Calculated properties

formula; system; functional; remark; core-level Hf 4f7/2 binding-energy shift (relative to the substrate's own line) [eV]
fluorinated monoclinic HfO2(-111), with 18.3 F per nm²; Hf atom (bonded to 4 N, and to F of the surface) of intact adsorbed Hf(NEtMe)4, coverage 0.76 per nm²; PBEsol ΔSCF on r2SCAN+rVV10 geometries; "its lab check passed, but had no case like this; the surface is metastable, as it has a lower form; a bond of the surface opens; less sure for a transition metal in a compound"; -2.03